1. hexagonal FeGe: PET-OMat-S (machine-learned potential) wavenumber of the lowest-lying optical phonon at the Brillouin zone centre (negative if imaginary) 138.7 cm-1
2. orthorhombic Sr2PbO4 (space group Pbam, orthorhombic): GGA-PBEsol wavenumber of the lowest-lying optical phonon at the Brillouin zone centre (negative if imaginary) 68.20 cm-1, direction-averaged lattice contribution to the thermal conductivity at room temperature 6.416 W m-1 K-1, average lattice thermal conductivity of the isotopically pure crystal at room temperature 6.429 W m-1 K-1
3. SiBr3 (space group R-3), at 2 GPa: HSE06+D3 wavenumber of the lowest-lying optical phonon at the Brillouin zone centre (negative if imaginary) 33.65 cm-1
4. α-quartz SiO2, [1-100]–[0001] shear strain: +6.75%: r²SCAN wavenumber of the lowest-lying optical phonon at the Brillouin zone centre (negative if imaginary) 120.2 cm-1